tetragonal PbTiO3 [P4mm], Re on Pb's site, in the growth that favours it most, with chemical potentials relative to the elements of 0 eV for Re and -0.23 eV for Pb; r2SCAN with HSE06 band edges (remark: not checked against measurements); formation energy (charge -2, Fermi level at VBM): 8.03 eV; formation energy (charge -3, Fermi level at VBM): 10.54 eV
the reaction CH3CCH* → CH2CCH* + H* on Al/Cu-terminated η2-CuAl(001) (axes b < c < a); harmonic transition-state theory on RPBE//rev-vdW-DF2 (remark: the barrier may be too low, as DFT didn't follow the whole path); log10 of the forward rate constant in s⁻¹ at 200 °C: -1.1; log10 of the forward rate constant in s⁻¹ at 300 °C: 1.2; log10 of the forward rate constant in s⁻¹ at 400 °C: 2.9; log10 of the reverse rate constant in s⁻¹ at 300 °C, per site at unit coverages: 5.7; log10 γ at 300 °C, γ = reaction probability per gas-surface collision: -4.5
the reaction H2* → 2 H* on Ru(10-15) precovered with 2.4 PhEt per nm², 1.69 nm² cell, PhEt: ethylbenzene; rev-vdW-DF2 (remark: this method missed its lab check on clean surfaces' barriers; an adsorbed state may be short-lived; it may split as it lands; getting through the layer probably has a higher barrier; no saddle, as the path falls straight to the products); maximum energy along the proposed reaction path, relative to the adsorbed reactant: 0.16 eV
gaseous BCl(OtBu), name: (tert-butoxo)chloroboron; binary-encounter-Bethe (BEB) theory on G0W0 levels//ωB97X-D3(BJ) (remark: not checked against measurements); ⟨σ_ion v⟩ for Maxwellian electrons at kT_e = 2 eV: 3.8e-16 m³/s; ⟨σ_ion v⟩ for Maxwellian electrons at kT_e = 3 eV: 3.1e-15 m³/s; ⟨σ_ion v⟩ for Maxwellian electrons at kT_e = 5 eV: 2.1e-14 m³/s; ⟨σ_ion v⟩ for Maxwellian electrons at kT_e = 10 eV: 1.2e-13 m³/s
LaF3(0001), ligand transfer F* + SiF2Cl2 → Cl* + SiF3Cl, which hands Cl to a top La atom (originally bonded to 9 F), 1.33 nm² cell; transition-state theory on HSE06-D3(BJ)//r2SCAN+rVV10 (remark: r2SCAN+rVV10 missed its lab check on barriers; a higher saddle may lie on the way; other bonds change too; the saddle covers only a later part of the step); log10(rate/s⁻¹) per free site, from the gas at 1 Torr and 350 °C: 4.0; log10 of the surface reaction rate constant in s⁻¹ at 150 °C, from the adsorbed state: 8.0; log10 of the surface reaction rate constant in s⁻¹ at 250 °C, from the adsorbed state: 8.9; log10 of the surface reaction rate constant in s⁻¹ at 350 °C, from the adsorbed state: 9.5
hydroxylated monoclinic HfO2(-111) slab carrying 2.3 bridging and 2.3 terminal OH groups per square nanometer, band of the bend of OH bonded to two Hf (the 3rd highest in wavenumber of 5 such; 2 modes per cell) at the reacting site before the step O-H* + RuCp2 → O-Ru(C5H5)* + CpH, computational cell 1.3 nm² in area; r2SCAN+rVV10 (remark: such values missed their lab check in r2SCAN+rVV10); ω_harm (intensity-weighted mean): 832 cm-1; harmonic wavenumber ν̃ of the deuterated analogue (D instead of H): 625 cm-1
4H-carborundum, Fe_i center, 4H polytype, charge +2, atom: Fe with 6 Si at 2.11 to 2.62 Å and 6 C at 2.13 to 2.18 Å, part of the defect; HSE06 ΔSCF on r2SCAN geometries (remark: such values missed their lab check, which had only other elements); Fe 2p core-level shift with respect to the iron interstitial in the -2 charge state: 5.82 eV
amorphous In-Ga-O with In:Ga = 1:2, O atom (bonded to 2 In and 2 Ga; 2.75 Å from the defect) at interstitial H (charge +1; as a hydroxyl; nearest metals Ga at 2.4 Å, Ga at 2.5 Å, In at 2.5 Å, Ga at 2.6 Å and In at 2.8 Å); r2SCAN (remark: such values missed their lab check; a learned potential made the glass); ¹⁷O C_Q: 2.84 MHz; η (EFG): 0.53